Calculated properties

Crystal & Symmetry & Case & Functional & Result \\
\hline
InAlSb2 & P-4m2 & -1.5% biaxial strain in the (001) plane & PBE & strain energy 3.098 meV/atom; average in-plane stress (σ$_{xx}$ + σ$_{yy}$)/2 (tensile > 0) -1.051 GPa \\
Sn$_{3}$GeSi$_{2}$N$_{8}$ & Pm, No. 6 & +1.5% uniaxial deformation along [010] & PET-OMat-S (machine-learned potential) & strain energy 2.808 meV/atom; uniaxial tensile stress (negative in compression) 4.203 GPa \\
BaSrHfZrO$_{6}$ & Pmmm, No. 47 & +1% [001] uniaxial strain, lateral dimensions fixed & PET-OMat-S+D3(BJ) (machine-learned potential) & strain energy 1.295 meV/atom; uniaxial tensile stress (negative in compression) 2.824 GPa \\
zinc-blende GaN & - & +2.4% biaxial strain in (110), no Poisson relaxation & PBE & strain energy 17.12 meV/atom; average in-plane stress (σ$_{xx}$ + σ$_{yy}$)/2 (tensile > 0) 9.077 GPa \\
AuCuIn2O4 & C2/m & -1.6% uniaxial strain along [100] & MACE-MPA-0+D3(BJ) (machine-learned potential) & strain energy 1.850 meV/atom; uniaxial tensile stress (negative in compression) -2.443 GPa \\
Ga$_{7}$AlAs$_{8}$ & Cm, No. 8 & (100) plane strained biaxially by +1% & PBE & strain energy 2.080 meV/atom; average in-plane stress (σ$_{xx}$ + σ$_{yy}$)/2 (tensile > 0) 1.392 GPa \\
Pb$_{2}$TeS & R$\bar{3}$m, No. 166 & +1% uniaxial deformation along [11$\bar{2}$0] & MACE-MPA-0 (machine-learned potential) & strain energy 0.426 meV/atom; uniaxial tensile stress (negative in compression) 0.441 GPa \\
cubic BaZrO$_{3}$ & - & +2% biaxial strain in (111), no Poisson relaxation & PBE & strain energy 12.09 meV/atom; average in-plane stress (σ$_{xx}$ + σ$_{yy}$)/2 (tensile > 0) 6.487 GPa \\
TiSn$_{2}$S$_{4}$Se$_{2}$ & P3m1, No. 156 & under +2.25% shear between [1$\bar{1}$00] and [0001] & PET-MAD-S 1.6+D3(BJ) (machine-learned potential) & strain energy 0.354 meV/atom; tangential stress 0.236 GPa \\
4H-ZnS & - & +1.5% biaxial strain in (0001), no Poisson relaxation & PET-MAD-S 1.6 (machine-learned potential) & strain energy 4.808 meV/atom; average in-plane stress (σ$_{xx}$ + σ$_{yy}$)/2 (tensile > 0) 2.540 GPa \\
monoclinic VTiTaHfSi8 & Cm & -1% axial strain in the [010] direction & MACE-MPA-0 (machine-learned potential) & strain energy 1.031 meV/atom; uniaxial tensile stress (negative in compression) -2.285 GPa \\
Sc$_{2}$InN$_{3}$ & C2/m, No. 12 & (001) plane strained biaxially by -0.8% & LDA & strain energy 2.255 meV/atom; average in-plane stress (σ$_{xx}$ + σ$_{yy}$)/2 (tensile > 0) -3.662 GPa \\
Ni5Al3 & Cmmm & -3% biaxial strain in the (001) plane, other dimensions held & PET-OMat-S (machine-learned potential) & strain energy 27.89 meV/atom; average in-plane stress (σ$_{xx}$ + σ$_{yy}$)/2 (tensile > 0) -13.84 GPa \\
zinc-blende CuCl & F-43m & -0.75% biaxial strain in the (110) plane & PBE & strain energy 0.495 meV/atom; average in-plane stress (σ$_{xx}$ + σ$_{yy}$)/2 (tensile > 0) -0.433 GPa \\
CoNiSi$_{4}$ & R$\bar{3}$m, No. 166 & -1.5% uniaxial deformation along [0001] & GFN1-xTB (tight binding) & strain energy 1.267 meV/atom; uniaxial tensile stress (negative in compression) -2.006 GPa \\
Fe$_{2}$O$_{3}$ & R$\bar{3}$c, No. 167 & (10$\bar{1}$0) plane strained biaxially by +0.5% & MACE-MPA-0 (machine-learned potential) & strain energy 0.436 meV/atom; average in-plane stress (σ$_{xx}$ + σ$_{yy}$)/2 (tensile > 0) 1.282 GPa \\